{"compound": "Lu2ScInO", "space_group": "P4/mmm", "method": "r²SCAN", "ΔHf [eV/atom]": -1.5}
{"compound": "SnCa6S8", "space_group": "Fm-3m", "method": "PET-OMat-S (machine-learned potential)", "ΔHf [eV/atom]": -1.8}